{"formula": "heavily Tl-doped ZnO (P6₃mc) at a doping level of 5.9×10²⁰ cm⁻³ (1.39% of Zn replaced)", "case": "periodic array of neutral dopants, at the undoped r2SCAN lattice, no spin-orbit coupling", "xc": "DFT (r2SCAN)", "remark": "not checked against measurements; its carriers are neither clearly free nor bound", "mean energy of the majority-spin Tl s level in the conduction band (above the valence band edge) [eV]": 1.37, "bottom of the majority-spin Tl s level in the conduction band (above the valence band edge) [eV]": 1.31, "top of the majority-spin Tl s level in the conduction band (above the valence band edge) [eV]": 1.45, "filling of the majority-spin Tl s level in the conduction band [%]": 86, "share on Tl of the majority-spin Tl s level in the conduction band [%]": 29}